First-principles data

Ga on Si's site next to interstitial Cr in diamond cubic Si in Fd-3m (charge 0, spin 5/2, about C3v symmetry, nucleus: Si with 4 Si at 2.35 to 2.36 Å, 4.55 Å from the atom with the most spin, mean of 3 alike) was studied in r²SCAN on HSE06 geometries, where its Voronoi spin population of the atom equals 0.009 electrons.
Within binary-encounter-Bethe (BEB) theory on G0W0 levels//ωB97X-D3(BJ), gaseous GeOF2 (name: difluorooxogermanium) (remark: not checked against measurements) is found to have an electron-impact ionization rate constant (Maxwellian EEDF, Te = 2 eV) of 4.6e-17 m³/s, an electron-impact ionization rate constant (Maxwellian EEDF, Te = 3 eV) of 5.5e-16 m³/s, an electron-impact ionization rate constant (Maxwellian EEDF, Te = 5 eV) of 4.9e-15 m³/s and an electron-impact ionization rate constant (Maxwellian EEDF, Te = 10 eV) of 3.3e-14 m³/s.
Ru on In's site in bixbyite In2O3 in Ia-3 (S6-symmetric In site, charge +2, 3 unpaired electrons, no free-carrier scattering, 1e20 defects/cm³) was studied in HSE06 (partly with r²SCAN force constants) + T-matrix and Boltzmann transport (remark: the same calculation in r2SCAN missed its lab check on dopants that give free carriers; the defect's scattering is probably a little low; leaves out scattering by the defect's spin or reorientation; the change in the bonds probably reaches beyond the atoms calculated), where its κL (300 K, defect IFC perturbation only) equals 11.8 W m⁻¹ K⁻¹.
Interstitial B at the Si core of the basal 30° Shockley partial in SiC in P63mc (4H polytype, Burgers vector 1/3⟨1-100⟩, line along ⟨11-20⟩, glide plane (0001), core structure: glide set, with its core atoms paired along the line, one defect per 12.3 Å of line) was studied in r2SCAN (remark: not checked against measurements), where its ε(+1/0) − E_VBM,bulk at the core equals 1.97 eV, its ε(0/-1) − E_VBM,bulk at the core equals 2.06 eV, its +3/+2 charge-state transition energy in the bulk crystal, away from the dislocation, referenced to the bulk valence band edge equals 0.56 eV, its +2/+1 charge-state transition energy in the bulk crystal, away from the dislocation, referenced to the bulk valence band edge equals 1.12 eV and its +1/-1 charge-state transition energy in the bulk crystal, away from the dislocation, referenced to the bulk valence band edge equals 2.16 eV.
N substituting for As in tetragonal ordered AlSb0.5As0.5 in P-4m2 (ordered alloy, chemical potentials referenced to the elemental phases) was studied in HSE06 (remark: not checked against measurements), where its E_form (EF at midgap) equals 0.89 eV, its preferred defect charge q with the electron chemical potential at mid-gap equals 0.00 e and its formation energy (charge 0, Fermi level at VBM) equals 0.89 eV.
Within r²SCAN+rVV10, the band of the rock of CH3 bonded to C (the 3rd highest in wavenumber of 4 such; 2 modes per cell) at the reacting site after the step AlMe2(OiPr) → AlMe(OiPr)* + Me* on bare ruthenium (0001) substrate (1.0 nm² surface cell) (remark: not checked against measurements; the product may have lower forms) is found to have an IR intensity per cell with the field normal to the surface of 1.9 km/mol.
a Se vacancy near the interface of amorphous Al2O3 on monolayer WSe2 (1.6 Å into the monolayer WSe2 from interface 1, at a site bonded to 3 W, Fermi level at the VBM of monolayer WSe2, against trigonal Se) was studied in HISS (remark: one site in one model; includes a wider rearrangement of the stack; not checked against measurements), where its defect formation energy in charge state 0 equals 3.26 eV and its defect formation energy in charge state -2 equals 6.36 eV.
Within HSE06, O on N's site in wurtzite AlN in P63mc (net spin 0 μB at charge +1 and 1 μB at charge 0) (remark: one charge is never the lowest (negative U)) is found to have an offset ΔQ of the potential energy curve minima for charge states +1 and 0 of 1.93 amu^½ Å and a max. atomic displacement, +1/0 of 0.24 Å.